| formula | system | theory | remark | E_seg,FS (substitutional site in bulk NiSi2, solute on the NiSi2 fracture surface, negative if favourable) [eV] |
|---|---|---|---|---|
| Si-site Cl at the coincidence heterointerface of NiSi2(111) and cubic (3C) SiC(111) with both surfaces terminated by Si | one impurity atom per 1.13 nm², near-coincidence match of 9:13 surface cells, in-plane rotation 13.9°, misfit accommodated by straining SiC 2.9% and 2.9% | DFT-r2SCAN | not checked against measurements; an idealized interface, with no sites tried inside the SiC; the conductor would break within itself first | -3.10 |